Computed values

We ran r2SCAN+rVV10 on a top Zn atom (originally bonded to 4 F and 1 O) carrying 1 OiPr (the surface has 1 F fewer) on fluorinated wurtzite ZnO(10-10), with 11.9 F per nm² (1.34 nm² cell) (remark: the surface is metastable, as it has a lower form) and found that its Bader net atomic charge (NAC) of Zn is 1.40 e, its total ligand charge from Bader analysis is -0.57 e, its outward shift of the Zn atom is 0.05 angstrom, its bond length from the Zn atom to its nearest bonded surface atom is 1.96 angstrom and its remaining surface coordination of the Zn atom, ligands excluded is 4.